B3LYP-D4/C-PCM gives the first transition state in the aqueous cleavage of the Si-C bond of Si(OH)3-CH=CH2 (a cluster model of a low-k film, as made or after a plasma) by OH⁻ (3 further explicit waters, etchant at 1 mol/L, associative path; at this point: Si-O forms) a Si–C distance to the leaving group of 1.860 angstrom, a magnitude of the imaginary vibrational frequency of 191 cm^-1, a d(Si–O) of the forming bond of 2.318 angstrom and an angle between the incoming and leaving groups at the reaction center of 82 degrees.

ωB97X-D3(BJ) predicts that gaseous SiMe3(Me-amd)⁺ (doublet, cation of: (N,N'-dimethylacetamidinato)trimethylsilane) has a central atom–ligand distance d(Si–C) of 1.852 angstrom, a length of the shortest bond between central Si and ligand N of 1.902 angstrom, a maximum Si–N distance (central atom to ligand) of 2.825 angstrom, a minimum bond angle θ(C–Si–C) of 110 degrees, a maximum C–Si–C valence angle of 117 degrees and a minimum bond angle θ(C–Si–N) of 80 degrees.

B3LYP-D4/C-PCM predicts that the first transition state in the aqueous cleavage of the Si-C bond of SiF3-CH(SiH3)2 (a cluster model of SiC or SiCO) by water (3 further explicit waters, in pure water, associative path; at this point: 2 Si-O bonds form) has a Si–C distance to the leaving group of 1.876 angstrom and a magnitude of the imaginary vibrational frequency of 92 cm^-1.

ωB97X-D3(BJ) predicts that gaseous Si(nPr)F3 (name: trifluoro(propyl)silane) has a central atom–ligand distance d(Si–C) of 1.834 angstrom, a central atom–ligand distance d(Si–F) of 1.586 angstrom, a C–Si–F angle of 112 degrees and a θ(F–Si–F) of 107 degrees.

ωB97X-D3(BJ) gives gaseous SiEt3 (name: triethylsilicon) a central atom–ligand distance d(Si–C) of 1.889 angstrom, a minimum bond angle θ(C–Si–C) of 109 degrees and a maximum C–Si–C valence angle of 110 degrees.

ωB97X-D3(BJ) predicts that the gas-phase silylation TS for Al(CH$_{3}$)$_{2}$Cl + Si$_{2}$H$_{6}$ → Al(SiH$_{3}$)(CH$_{3}$)Cl + SiH$_{3}$CH$_{3}$ (S = 0 pathway) has a bond-forming Si···C distance of 2.21 angstrom and a MBO of the forming Si–C bond of 0.55.

B3LYP-D4/C-PCM gives the intermediate in the aqueous cleavage of the Si-C bond of Si(OH)3-CH=CH2 (a cluster model of a low-k film, as made or after a plasma) by OH⁻ (3 further explicit waters, etchant at 1 mol/L, associative path; at this point: adduct) a Si–C distance to the leaving group of 1.889 angstrom.

ωB97X-D3(BJ) predicts that the gas-phase reaction MoOF4 + Si(CH3)(OSiH3)3 → Mo(OSi(OSiH3)3)(CH3)F4 (second reactant: a molecular model of a methyl; surface modeled: a low-k organosilicate) has an interatomic distance of the former Si–C bond in the product of 4.78 angstrom, a Mayer bond index for the cleaved Si-C bond in the product of 0.00, a Mo–C internuclear separation for the product's new bond of 2.11 angstrom, a Mayer bond order of the product's new molybdenum–carbon bond of 1.13, a Si–O internuclear separation for the product's new bond of 1.69 angstrom and a Mayer bond order of the product's new silicon–oxygen bond of 0.91.

B3LYP-D4/C-PCM gives the first intermediate in the aqueous cleavage of the Si-C bond of SiF3-CH3 (a cluster model of a low-k organosilicate) by F⁻ (4 further explicit waters, etchant at 1 mol/L, associative path; at this point: adduct) a Si–C distance to the leaving group of 1.860 angstrom.

PBE0-D3(BJ) predicts that gaseous SiMe3(OH) has a Si-C bond length (central atom to ligand) of 1.870 angstrom, a Si-O bond length (central atom to ligand) of 1.661 angstrom, a q(Si) of the central atom, IAO of 1.41 e and a Bader charge of the central Si atom of 2.97 e.

B3LYP-D4/C-PCM predicts that the transition state in the aqueous cleavage of the Si-C bond of Si(CH3)3-CH3 (a cluster model of a low-k organosilicate) by OH⁻ (3 further explicit waters, etchant at 1 mol/L, direct path with no adduct; at this point: Si-O forms, Si-C breaks and 2 H transfers) has a Si–C distance to the leaving group of 2.666 angstrom, a magnitude of the imaginary vibrational frequency of 279 cm^-1, a d(Si–O) of the forming bond of 1.795 angstrom and an angle between the incoming and leaving groups at the reaction center of 176 degrees.

ωB97X-D3(BJ) gives the gas-phase protonolysis TS for SiH$_{3}$CH$_{3}$ + HCl → SiH$_{3}$Cl + CH$_{4}$ (S = 0 pathway) a length of the breaking Si–C bond of 2.12 angstrom, a Mayer bond order (MBO) of the Si–C bond being broken of 0.60, a length of the breaking H–Cl bond of 1.76 angstrom, a Mayer bond order (MBO) of the H–Cl bond being broken of 0.33, a bond-forming Si···Cl distance of 2.59 angstrom and a MBO of the forming Si–Cl bond of 0.47.

ωB97X-D3(BJ) predicts that the reactant complex of the gas-phase reaction MoH2Cp2 + SiCl(OSiH3)3 → MoH2CpCl + Si(OSiH3)3(cyclo[CHCHCHCHCH]) (singlet; second reactant: a molecular model of a chloride; surface modeled: silica) has a d(Si–C) for the bond formed by the reaction of 4.29 angstrom and a bond order (Mayer) of the Si–C bond formed on going from reactants to products of 0.00.

ωB97X-D3(BJ) predicts that the product complex of the gas-phase ligand exchange Al(CH3)2Cl + SiH2Cl2 → AlH(CH3)Cl + SiHCl2CH3 (singlet) has a d(Si–C) for the bond formed by the reaction of 1.84 angstrom and a bond order (Mayer) of the Si–C bond formed on going from reactants to products of 1.18.

ωB97X-D3(BJ) gives gaseous SiEtCl (name: chloro(ethyl)silicon) a central atom–ligand distance d(Si–C) of 1.889 angstrom, a distance between Si and Cl of 2.088 angstrom and a C–Si–Cl angle of 98 degrees.

ωB97X-D3(BJ) predicts that gaseous SiMe2(OH)⁺ (singlet, cation of: hydroxodimethylsilicon) has a central atom–ligand distance d(Si–C) of 1.821 angstrom, a distance between Si and O of 1.585 angstrom, a θ(C–Si–C) of 125 degrees, a minimum bond angle θ(C–Si–O) of 115 degrees and a maximum bond angle θ(C-Si-O) of 120 degrees.